Calculated properties

At the MACE-MPA-0 (machine-learned potential) level, HfZrW4 [F-43m] (+4.5% biaxial strain in the (001) plane) shows an energy relative to the unstrained structure of 69.23 meV atom⁻¹ and an average in-plane stress (tensile positive) of 12.52 GPa.
At the DFT (PBE) level, a 2D slab of ordered In0.5Ga0.5Se (in-plane uniaxial ε = -0.8%, ⊥ shortest lattice translation) shows an energy relative to the unstrained structure of 0.452 meV atom⁻¹ and a uniaxial stress (tension positive) of -0.440 N/m.
At the PBE+D3(BJ) level, ordered W0.5Mo0.5S2 [P-3m1, trigonal] (biaxially strained by -3% in the (0001) plane) shows an energy relative to the unstrained structure of 31.04 meV atom⁻¹ and an average in-plane stress (tensile positive) of -9.866 GPa.
According to rigid-ion Morse (force field), ordered Mg0.25Zn0.75O [P3m1, trigonal] (biaxially strained by -2.25% in the (10-10) plane) has an energy relative to the unstrained structure of 5.176 meV atom⁻¹ and an average in-plane stress (tensile positive) of -3.062 GPa.
At the DFT (PBE) level, YSc4N5 [C2/m, monoclinic] ((010)-plane biaxial strain: -4.5%, cell clamped out of plane) shows an energy relative to the unstrained structure of 81.66 meV atom⁻¹ and an average in-plane stress (tensile positive) of -26.10 GPa.
At the PBE+D3(BJ) level, PtS2 [P-3m1] (+0.8% biaxial strain in the (0001) plane) shows an energy relative to the unstrained structure of 1.722 meV atom⁻¹ and an average in-plane stress (tensile positive) of 1.972 GPa.
According to CHGNet 0.3.0 (machine-learned potential), a 2D slab of TaSnS4 (in-plane uniaxial ε = -1.5%, ⊥ shortest lattice translation) has an energy relative to the unstrained structure of 0.782 meV atom⁻¹ and a uniaxial stress (tension positive) of -0.375 N/m.
At the DFT-LDA level, Ag [R-3m, rhombohedral] (uniaxial strain ε = -3% along [1-100]) (remark: doubtful) shows an energy relative to the unstrained structure of 6.002 meV atom⁻¹.
At the PET-OMat-S (machine-learned potential) level, a 2D slab of Sb4S3SeTe2 (uniaxially strained by +2% along a shortest lattice vector) shows an energy relative to the unstrained structure of 1.952 meV atom⁻¹ and a uniaxial stress (tension positive) of 1.048 N/m.
According to rigid-ion Morse (force field), Ba3ZrSn2O9 [P4/mmm] (+1% uniaxial strain along [001], other dimensions held) has an energy relative to the unstrained structure of 1.267 meV atom⁻¹ and a uniaxial stress (tension positive) of 2.801 GPa.
According to PET-OMAD-S (machine-learned potential), Ba2LaCu3O7 [Pmmm, orthorhombic] (biaxially strained by -1.5% in the (001) plane) has an energy relative to the unstrained structure of 4.910 meV atom⁻¹ and an average in-plane stress (tensile positive) of -3.978 GPa.
According to rev-vdW-DF2, GeBi2Sb2Te7 [P-3m1, trigonal] (biaxially strained by +1.5% in the (0001) plane) has an energy relative to the unstrained structure of 2.800 meV atom⁻¹ and an average in-plane stress (tensile positive) of 0.985 GPa.